Simulation summary

substitutional La on the Ta site in amorphous TaN, sample mean, one value per site by r2SCAN meta-GGA (remark: not checked against measurements; a learned potential made the glass; some hops don't start from their lowest state; some hops differ from the host atom's; only 2 sites gave a value; sites were chosen for an easy hop of the host's atom) => dopant–vacancy pair binding energy, adjacent Ta vacancy, positive if attractive 1.79 eV
substitutional Y on the Ta site in amorphous Ta₃₉Al₁₄N₄₇, sample mean, one value per site by RPBE on r2SCAN geometries (remark: not checked against measurements; a learned potential made the glass; some hops don't start from their lowest state; sites were chosen for an easy hop of the host's atom) => dopant–vacancy pair binding energy, adjacent Ta vacancy, positive if attractive 0.30 eV, activation barrier for a jump into an adjacent vacant Ta site 0.79 eV, Q − Q_self for the vacancy hop, with Ta as the self-diffusing atom (barrier difference less binding) -1.19 eV